DFT results

LN-type SnZnO$_{3}$ | BEEF-vdW | volume per atom 11.9 Å^3/atom
InB$_{3}$N$_{3}$P (space group Amm2, #38), 6 GPa | GFN1-xTB (tight binding) | volume per atom 13.3 Å^3/atom